First-principles data

1. CN adlayer on the Ir(111) surface, in-plane cell area 1.03 nm²: RPBE//rev-vdW-DF2 mean formation energy per adsorbate at 9.7 per nm², referenced to CH4(g), NH3(g) and H2(g) 3.48 eV, mean formation energy per adsorbate at 10.7 per nm², referenced to CH4(g), NH3(g) and H2(g) 3.55 eV, mean formation energy per adsorbate at 11.6 per nm², referenced to CH4(g), NH3(g) and H2(g) 3.65 eV, mean formation energy per adsorbate at 15.5 per nm², referenced to CH4(g), NH3(g) and H2(g) 4.12 eV
2. Si, nearest-neighbor Zn_Si–Sn_Si pair, charge -1, spin 1/2, about C3v symmetry, nucleus: Si with 4 Si at 2.35 to 2.36 Å, 5.89 Å from the atom with the most spin, mean of 3 alike: r2SCAN on HSE06 geometries spin-up minus spin-down electron count in the atom's Voronoi cell 0.031 electrons
3. clean (110) surface of RuAl, Al atom (in AlCl2; bonded to 2 Cl, and to 2 Ru of the surface) of reacted AlCl3 (split into AlCl2 (on Ru) and Cl (on Al and Ru)), adsorbed at a surface density of 1.00 × 10¹⁴ per cm²: PBEsol ΔSCF on r2SCAN+rVV10 geometries (remark: not checked against measurements; other products may be lower) ΔBE(Al 2p3/2) vs. Al bonded to 3 Cl in gas-phase AlCl3, after adding the work function Φ of the adsorbate-free surface -4.32 eV
4. gas-phase dissociation SnCl3(dmae) → SnCl2(dmae) + Cl, dmae: 2-dimethylaminoethoxo: PBE0-D3(BJ)//ωB97X-D3(BJ) (remark: not checked against measurements) ΔE_diss(0 K) 3.53 eV
5. orthorhombic Si2N2O in #36, nearest-neighbor H_i–C_N pair, charge -1, spin 1/2, about C1 symmetry, nucleus: Si with 1 O at 1.64 Å, 3 N at 1.74 to 1.84 Å and 1 H at 1.80 Å, 1.8 Å from the atom with the most spin: r2SCAN on HSE06 geometries (remark: this charge is never the stable one) spin-up minus spin-down electron count in the atom's Voronoi cell 0.055 electrons
6. La,Gd-codoped polar orthorhombic (Pca2_1) HfO2 with La on 6.25% and Gd on 6.25% of the cation sites and compensating vacancies on 3.12% of the O sites, σ = 0, Hf28La2Gd2O62 SQS (one configuration), homogeneous P reversal through Pbcm, O anions traversing the metal planes: HSE06 on r2SCAN+rVV10 geometries (remark: not checked against measurements) energy barrier to polarisation reversal, ΔEb 186.6 meV per formula unit
7. the (112)[1-10] symmetric tilt grain boundary in C11b MoSi2: RPBE (remark: not checked against measurements) W_sep 2.93 J m-2
8. N dangling bond bonded to two Si, close to the interface of Si3N4 on polar GaN faces, 3.3 Å into the amorphous Si3N4 from interface 2, the N face, (000-1), of GaN against Si3N4, total charge 0, reaction: N• + H2 → N-H + H: r2SCAN+rVV10 (remark: one path at one site in one model; the released atom ends up bonded, not free; more than one step, with one saddle converged; not checked against measurements) forward activation energy 0.33 eV
9. a free-standing (01-11) film of 6 cation layers cut from hexagonal (P-3m1) La2O3, indexed on a 3.9 × 3.9 × 6.1 Å cell, 2×1 cell, with 3 HCl taken up on each face per 55 Å² cell: r2SCAN+rVV10 (remark: not checked against measurements) in-plane surface stress τ in the direction of the 7.86 Å cell vector (positive in tension) -0.56 N/m, in-plane surface stress normal to the 7.86 Å lattice vector (positive = tensile) -1.35 N/m, magnitude of the surface stress fxy (x along the 7.86 Å cell edge) 0.07 N/m
10. cubic Cu in #225, freestanding 2.28 nm thick membrane with (110) surface orientation, made, 18-layer slab at 300 K, current in the [001] direction: RPBE on rescaled r2SCAN geometries (remark: not checked against measurements) ballistic conductance per unit width 27.7 G₀/nm, ballistic conductance per unit cross-sectional area 0.919 ×10¹⁵ S/m², ratio of ballistic conductance per cross-sectional area to that of the bulk 0.875, fraction of bulk conductivity at the same constant scattering time 0.787
11. 4H-SiC (P63mc) with Sb on 1.56% of the Si sites (7.6×10²⁰ cm⁻³), periodic array of neutral dopants, site beside 4 C (hexagonal), at the undoped r2SCAN lattice, site symmetry 3m, no spin-orbit coupling: HSE06 on r2SCAN geometries (remark: not checked against measurements; another form is close in energy, and other methods may prefer it) free-electron count per dopant 1
12. SiH adlayer on the Rh(111) surface, in-plane cell area 1.01 nm²: rev-vdW-DF2 mean energy of formation per adsorbate from SiH4(g) and H2(g) at 1.0 per nm² -1.85 eV, mean energy of formation per adsorbate from SiH4(g) and H2(g) at 4.0 per nm² -1.88 eV, mean energy of formation per adsorbate from SiH4(g) and H2(g) at 6.0 per nm² -1.89 eV, mean energy of formation per adsorbate from SiH4(g) and H2(g) at 7.9 per nm² -1.85 eV, mean energy of formation per adsorbate from SiH4(g) and H2(g) at 9.9 per nm² -1.72 eV, mean energy of formation per adsorbate from SiH4(g) and H2(g) at 12.9 per nm² -1.39 eV